Within r2SCAN+rVV10, Nb<sub>3</sub>TeIBr<sub>3</sub>Cl<sub>3</sub> [Cm] is found to have a barrier to sliding of 3.26 meV/Å² and a barrier to sliding, at the harder gap if there are two of 3.26 meV/Å².
Within r2SCAN+rVV10, the AcNaS<sub>2</sub>(001) surface [I4<sub>1</sub>/amd] is found to have a surface energy of 0.54 J/m².